DFT results

We ran DFT-r2SCAN on Bi2Ca4O9 [P6_3/m, hexagonal] and found that its density ρ is 5.01 g/cm3, its decomposition energy (negative if stable) is 84 meV atom⁻¹ and its cohesive energy per atom is 4.74 eV/atom.